Compound & Symmetry & Theory & Remark & E − E(P-6m2) [meV atom⁻¹] \\
\hline
RuB & Immm & PET-OMat-S (machine-learned potential) & - & 12.94 \\
ZrTe & Fm-3m & r²SCAN+SOC & doubtful: it includes the strain energy of another functional's geometry & 430.1 \\
ordered Mg0.5Zn0.5O & R-3m & PET-MAD-S 1.6 (machine-learned potential) & - & -3.54 \\
HfTe & P6_3mc & PET-OMat-S (machine-learned potential) & - & 515.9 \\